Computed values

| Crystal | Symmetry | Functional | Remark | Formation energy from the elements [eV per atom] |
|---|---|---|---|---|
| BaCu2Ga5 | Immm | GGA-PBEsol | - | -0.31 |
| Cs3Ga4H4Rb | Pm | GGA-PBEsol | - | -0.19 |
| Mo4S6SeTe | Pm | vdW-DF2 | doubtful: it includes the strain energy of another functional's geometry | -0.68 |
| PbNbS3 | Pm-3m | PET-MAD-S 1.6 (machine-learned potential) | - | -0.75 |
| CH4 | I-43m | optB88-vdW | - | -0.24 |
| Ba3Bi2N7 | I4/mmm | LDA | doubtful: it includes the strain energy of another functional's geometry | 0.19 |
| C2MoZr2 | P-6m2 | rSCAN | doubtful: it includes the strain energy of another functional's geometry | -0.61 |
| FeGaRu | Cm | MACE-MPA-0 (machine-learned potential) | not the ground state | -0.12 |